Calculated properties

crystal	space group	method	remark	ΔEf [eV/atom]
Tl2PdHgI6	C2/m	mBEEF	doubtful: it includes the strain energy of another functional's geometry	-0.58